First-principles data

Sb2Te3, Te primary knock-on atom (PKA), quintuple-layer tetradymite, 6 bonded Sb, 140 atoms at 0 K with the r2SCAN+rVV10 lattice, PKA direction roughly 3° from [0001], 48° from pointing at a bonded neighbour, its line passing 2.4 Å from the Sb atom 2.1 Å ahead, a single 10.9 eV recoil event | r2SCAN molecular dynamics | time of the highest potential energy: 220.7 fs | distance of the struck atom from its site (at the highest potential energy): 3.97 Å | closest Sb-Sb approach in the cell: 3.65 Å | closest Sb-Te approach in the cell: 2.47 Å | closest Te-Te approach in the cell: 2.75 Å
amorphous In-Ga-O with In:Ga = 1:5, O atom (bonded to 3 Ga at 1.89 to 1.98 Å), non-defective cell, melt-quench realization 3 | r2SCAN with semicore states (remark: such values missed their lab check; a learned potential made the glass) | quadrupole coupling C_Q of ¹⁷O: 5.01 MHz
CTa2 (space group No. 164), vacancy-mediated Sn diffusion, replacing tantalum, with a tantalum-site vacancy as its partner | RPBE on r2SCAN geometries (remark: the same calculation in r2SCAN missed its lab check) | activation energy of diffusion at a fixed vacancy concentration: 2.95 eV
monoclinic O2Zr, Tc_Zr defect, spin magnetic moments of 1 and 2 μB in charge states -2 and -3, respectively | hybrid DFT (HSE06) (remark: the spin is unsure; a lower electronic state was found; one charge is never the lowest (negative U); such energies were too low in their lab check) | vertical photoionization energy (electron release from charge -3): 2.08 eV
bare Si0.5Ge0.5(100), with buckled dimers (p(2×2)), surface Ge atom (bonded to 3 Si, and to Zn of the adsorbate; 0.1 Å below the adsorbate-free surface's top heavy atom) beside intact adsorbed ZnEt2, coverage 0.82 per nm² | r2SCAN+rVV10 (remark: one random arrangement of the alloy; at best metastable, as a reacted form is lower) | shortest bond length Ge-Si: 2.43 Å | longest bond length Ge-Si: 2.47 Å | bond length Ge-Zn (to the adsorbate): 2.79 Å
B substituting for Zn at the 180° domain wall on (21-30) in wurtzite ZnO, kinked IDB*, kink spacing 2½ cells, migrating by kink motion, charge state +1, one defect per 89 Å² of wall | r2SCAN on r2SCAN+rVV10 geometries (remark: not checked against measurements; uncorrected for its images' field, which can attract the wall) | barrier for the wall to step through the defect (easier direction): 0.395 eV | barrier for the wall to step through the defect (harder direction): 0.406 eV | highest overall climb for the wall to pass the defect (easier direction): 0.682 eV | highest overall climb for the wall to pass the defect (harder direction): 0.683 eV
Mo(110), with half a layer of O in threefold hollows (2×1), band of the rock of CH3 bonded to N (the highest in wavenumber of 4 such; one mode per cell) at the reacting site after the step SiMe3(NMe2) → SiMe3* + NMe2*, 1.1 nm² cell | rev-vdW-DF2 (remark: not checked against measurements; the product may have lower forms) | infrared intensity (per cell, field normal to the surface): 1.8 km/mol
zinc blende Al0.75Sc0.25N with Mg on 4.17% of the cation sites and Si on 4.17% of the cation sites, stress-free, one quasi-random Al32Sc12Si2Mg2N48 cell | HSE06 on r2SCAN+rVV10 geometries (remark: not checked against measurements) | highest filled level relative to the wurtzite phase's (aligned at the anions): 0.13 eV | lowest empty level relative to the wurtzite phase's (aligned at the anions): -0.59 eV
clean (100)-oriented TiN surface, C atom (bonded to H and 2 C; one of 2 alike) of intact adsorbed CoCp(CO)2, θ = 0.86 nm⁻² | r2SCAN on r2SCAN+rVV10 geometries (remark: partly dissociated, with a bond stretched by over 18%) | Bader charge of C (ground state): -0.11 e | range of the initial-state C 1s shifts over the like atoms (highest less lowest): 0.05 eV
reactant complex (RC) of the oxidative addition RuH2(PF3)3(g) + HI(g) → RuH3I(PF3)3(g), in the singlet electronic state | ωB97M-V//ωB97X-D3(BJ) (remark: not checked against measurements) | enthalpy at 298 K relative to the separated reactants: -89.4 kJ/mol
AlHCl2 adsorbed on Al/Cu-terminated θ-CuAl2(101) | rev-vdW-DF2 | shortest bond from adsorbate Al to surface Cu: 2.39 Å | shortest bond from adsorbate Al to surface Al: 2.77 Å | shortest bond from adsorbate Cl to surface Al: 2.47 Å | shortest bond from adsorbate H to surface Al: 1.76 Å | longest Al-Cl bond length within the adsorbate: 2.29 Å | Al-H bond length within the adsorbate: 1.74 Å
a 6-atom Sn cluster on Ag(111), lowest form found, unreacted with the surface | DFT (PBEsol) (remark: the same calculation in r2SCAN+rVV10 missed its lab check; the program warned about an electronic state) | binding energy per atom against free atoms (positive if bound): 3.81 eV